Calculated properties

Li$_{2}$RuGa$_{3}$ (R$\bar{3}$m) | PBEsol+DMFT | largest long-lived d-shell local moment in the paramagnetic state 0.056 Bohr magnetons | maximum short-time (τ = 0) d-shell moment 1.452 Bohr magnetons | ratio of the quasiparticle effective mass to the band mass 1.056
Fe$_{4}$CoNi (P2/m) | PBEsol+DMFT | largest long-lived d-shell local moment in the paramagnetic state 1.985 Bohr magnetons | maximum short-time (τ = 0) d-shell moment 2.450 Bohr magnetons
MoW$_{2}$Ru$_{9}$ (P$\bar{3}$m1) | PBEsol+DMFT | largest long-lived d-shell local moment in the paramagnetic state 0.134 Bohr magnetons | maximum short-time (τ = 0) d-shell moment 1.768 Bohr magnetons | ratio of the quasiparticle effective mass to the band mass 1.176
Ta$_{4}$NbW (C2/m), (010)-plane biaxial strain: -1.6% | PBEsol+DMFT | largest long-lived d-shell local moment in the paramagnetic state 0.126 Bohr magnetons | maximum short-time (τ = 0) d-shell moment 1.724 Bohr magnetons | ratio of the quasiparticle effective mass to the band mass 1.022
HfPdGa2 (P4/mmm) | PBEsol+DMFT | largest long-lived d-shell local moment in the paramagnetic state 0.029 Bohr magnetons | maximum short-time (τ = 0) d-shell moment 0.805 Bohr magnetons | ratio of the quasiparticle effective mass to the band mass 1.013
Ti2FeIr2PdAl2 (P-4m2), -1% biaxial strain in the (001) plane | PBEsol+DMFT | largest long-lived d-shell local moment in the paramagnetic state 0.615 Bohr magnetons | maximum short-time (τ = 0) d-shell moment 1.768 Bohr magnetons | ratio of the quasiparticle effective mass to the band mass 1.465
Ag$_{2}$FeSiS$_{4}$ (Fmm2) | PBEsol+DMFT | largest long-lived d-shell local moment in the paramagnetic state 3.726 Bohr magnetons | maximum short-time (τ = 0) d-shell moment 3.773 Bohr magnetons
ZrNi$_{2}$Si$_{2}$ (I4/mmm) | PBEsol+DMFT | largest long-lived d-shell local moment in the paramagnetic state 0.059 Bohr magnetons | maximum short-time (τ = 0) d-shell moment 0.966 Bohr magnetons | ratio of the quasiparticle effective mass to the band mass 1.141